{"compound": "second transition state in the aqueous cleavage of the Si-N bond of Si(NH2)2(OH)-NHSiH3 (a cluster model of silicon nitride) by HF with HCl", "system": "3 further explicit waters, etchant at 1 mol/L, its parts already together, associative path; at this point: Si-O forms", "method": "B3LYP-D4/C-PCM", "remark": "the vibrations don't confirm a saddle", "length of the Si–N bond to the leaving group [Å]": 1.724, "imag. freq. (abs. value) [1/cm]": 18, "forming Si–O bond distance [Å]": 2.722, "angle between the forming bond and the leaving-group bond [°]": 173}
{"compound": "gas-phase reaction NH3 + cyclo[NHSiH2NHSiH2] → NH2SiH2NHSiH2NH2", "system": "second reactant: a molecular model of a silazane ring of two Si; surface modeled: silicon nitride", "method": "ωB97X-D3(BJ)", "remark": "a structure keeps a stray imaginary mode", "R_Si–N (reacting bond in reactant 2) [Å]": 1.73, "Mayer bond index for the Si-N bond that reacts in the second reactant": 1.05, "Hirshfeld charge of the reacting Si atom in the second reactant [e]": 0.42}
{"compound": "first transition state in the aqueous cleavage of the Si-N bond of Si(NH2)3-NHSiH3 (a cluster model of silicon nitride) by OH⁻ with N(CH3)4⁺", "system": "3 further explicit waters, etchant at 1 mol/L, its parts already together, associative path; at this point: Si-O forms", "method": "B3LYP-D4/C-PCM", "length of the Si–N bond to the leaving group [Å]": 1.732, "imag. freq. (abs. value) [1/cm]": 86, "forming Si–O bond distance [Å]": 2.723, "angle between the forming bond and the leaving-group bond [°]": 78}
{"compound": "second TS of H₃PO₄-promoted hydrolytic Si–N bond scission in aqueous Si(NH₂)F₂-N(SiH₃)₂ (a molecular model of silicon nitride)", "system": "3 further explicit waters, etchant at 1 mol/L, associative path; at this point: H transfer", "method": "B3LYP-D4/C-PCM", "length of the Si–N bond to the leaving group [Å]": 1.737, "imag. freq. (abs. value) [1/cm]": 170}
{"compound": "first transition state in the aqueous cleavage of the Si-N bond of Si(NH2)F2-NHSiH3 (a cluster model of silicon nitride) by water", "system": "3 further explicit waters, in pure water, associative path; at this point: Si-O forms", "method": "B3LYP-D4/C-PCM", "length of the Si–N bond to the leaving group [Å]": 1.701, "imag. freq. (abs. value) [1/cm]": 114, "forming Si–O bond distance [Å]": 2.363, "angle between the forming bond and the leaving-group bond [°]": 84}
{"compound": "third intermediate in the aqueous cleavage of the Si-N bond of Si(NH2)2(OH)-NHSiH3 (a cluster model of silicon nitride) by H2SO4", "system": "3 further explicit waters, etchant at 1 mol/L, its parts already together, associative path; at this point: adduct", "method": "B3LYP-D4/C-PCM", "length of the Si–N bond to the leaving group [Å]": 1.727}
{"compound": "second transition state in the aqueous cleavage of the Si-N bond of SiF2-NH in the ring SiF2NH(SiH2NH)2 (a cluster model of silicon nitride) by HF with H3O⁺", "system": "3 further explicit waters, etchant at 1 mol/L, its parts already together, associative path; at this point: 2 H transfers", "method": "B3LYP-D4/C-PCM", "length of the Si–N bond to the leaving group [Å]": 1.805, "imag. freq. (abs. value) [1/cm]": 945}
{"compound": "the third transition state in the aqueous cleavage of the Si-N bond of Si(NH2)3-NHSiF3 (a cluster model of silicon nitride) by water (helped by H3PO4)", "system": "3 further explicit waters, etchant at 1 mol/L, associative path; at this point: 2 H transfers", "method": "B3LYP-D4/C-PCM", "length of the Si–N bond to the leaving group [Å]": 1.742, "imag. freq. (abs. value) [1/cm]": 673}